Simulation summary

We ran DFT-r2SCAN on the (221) facet of molybdenum gallium germanide Mo6GaGe [Pm-3] and found that its workfunction is 4.15 eV.
We ran DFT-r2SCAN on the (111) facet of Sc-Os-Rh compound Sc2OsRh [Fm-3m] and found that its workfunction is 3.74 eV.
We ran DFT-r2SCAN on the (103) facet of Tb-Pd-Ag compound Tb2PdAg [P4/mmm] and found that its workfunction is 3.27 eV.
When the (111) facet of antiperovskite La3InO is calculated with r2SCAN+rVV10, the workfunction is 3.26 eV.
We ran RPBE on the (312) facet of dinickel boride [I4/mcm] (spin polarisation off) and found that its workfunction is 4.89 eV.
When the (001) facet of Ti-Nb-Mo compound Ti2Nb3Mo4 [I4/mmm] is calculated with DFT-r2SCAN, the workfunction is 3.68 eV.
When the (104) facet of Sc-Mg-Ag compound Sc3MgAg4 [P4/mmm] is calculated with DFT-r2SCAN, the workfunction is 3.73 eV.
We ran DFT-r2SCAN on the (100) facet of lead dioxide [Pnma] and found that its workfunction is 7.15 eV.
We ran DFT-r2SCAN on the (11-20) facet of Ca-Cu compound CaCu5 [P6/mmm] and found that its workfunction is 3.88 eV.
When the (023) surface of Sc4PS2 [Cmcm] is calculated with r2SCAN+rVV10, the workfunction is 3.43 eV.
We ran DFT-r2SCAN on the (110) facet of Zr-Cu-Ga compound ZrCuGa2 [P4/mmm] and found that its workfunction is 3.96 eV.
When the (100) surface of Hf3ZrN3 [I-43m] is calculated with DFT-r2SCAN, the workfunction is 2.84 eV.
When the (211) facet of ordered Hf0.5Zr0.5Tc [Fm-3m] is calculated with r2SCAN+rVV10, the workfunction is 3.88 eV.
We ran DFT-r2SCAN on the (310) facet of Fe-Ni compound Fe4Ni5 [P4/mmm] and found that its workfunction is 4.10 eV.
We ran DFT-r2SCAN on the (221) facet of niobium germanide Nb3Ge2 [P4/mbm] and found that its workfunction is 4.27 eV.
We ran DFT-r2SCAN on the (310) facet of Pa-Fe-Al compound PaFeAl [C2/m] (spin polarisation off) and found that its workfunction is 3.82 eV.
We ran DFT-r2SCAN on the (103) surface of CaPd5As2 [Immm] and found that its workfunction is 4.49 eV.
We ran DFT-r2SCAN on the (11-23) facet of yttrium nickel germanide YNi6Ge4 [R-3m] and found that its workfunction is 4.15 eV.
We ran r2SCAN+rVV10 on the (10-10) surface of Ba3N [P63/mcm] and found that its workfunction is 2.67 eV.
When the (112) facet of Sr-Ga compound SrGa4 [I4/mmm] is calculated with DFT-r2SCAN, the workfunction is 3.76 eV.
When the (310) facet of zirconium nickel germanide ZrNi4Ge2 [P42/mnm] (spin polarisation off) is calculated with DFT-r2SCAN, the workfunction is 4.35 eV.
When the (001) facet of titanium gallium antimonide Ti5GaSb2 [I4/mcm] is calculated with DFT-r2SCAN, the workfunction is 3.66 eV.
When the (130) facet of Y-Pt-Ga compound Y3Pt2Ga9 [Immm] is calculated with DFT-r2SCAN, the workfunction is 4.13 eV.
When the (110) surface of YMn2GeC [Cmcm] is calculated with DFT-r2SCAN, the workfunction is 3.15 eV.
When the (131) surface of Zr2S3 [C2/m] is calculated with DFT-r2SCAN, the workfunction is 3.79 eV.
When the (001) facet of Tb-Ni-Zn compound Tb2Ni2Zn [Immm] (spin polarisation off) is calculated with DFT-r2SCAN, the workfunction is 2.59 eV.
We ran DFT-r2SCAN on the (111) facet of Nb-Fe-Rh compound Nb6FeRh [Pm-3] and found that its workfunction is 3.65 eV.
We ran DFT-r2SCAN on the (103) facet of praseodymium nickel germanide PrNi2Ge2 [I4/mmm] (spin polarisation off) and found that its workfunction is 3.97 eV.
We ran DFT-r2SCAN on the (001) facet of Lu2Mn2Si2C [C2/m] and found that its workfunction is 4.12 eV.
We ran DFT-r2SCAN on the (132) surface of Rh6CuIn3Ga2 [Cmmm] and found that its workfunction is 4.63 eV.
We ran DFT-r2SCAN on the (331) surface of ScAu2In [Fm-3m] and found that its workfunction is 4.34 eV.
We ran DFT-r2SCAN on the (112) facet of scandium platinum silicide ScPtSi2 [Pnma] and found that its workfunction is 4.31 eV.